{"formula": "NaCrSe2", "sg": "R3m", "case": "(11-20) surface, 9.3 Å film", "xc": "r²SCAN+rVV10", "largest spin moment on one atom [μB]": 3.128}
{"formula": "Gd3InO6", "sg": "#36", "xc": "BEEF-vdW", "largest spin moment on one atom [μB]": 6.759}
{"formula": "Na2CdMnCl6", "sg": "R3", "xc": "BLYP", "largest spin moment on one atom [μB]": 4.479}
{"formula": "EuBrI", "sg": "#62", "xc": "MVS", "largest spin moment on one atom [μB]": 6.667}